[r2SCAN and r2SCAN+rVV10] praseodymium oxyiodide (P4/nmm): maximum polar LO phonon wavenumber = 536 cm⁻¹
[r²SCAN] LaAg2BiO2Se2 (P4mm): volume per atom = 19.6 A^3/atom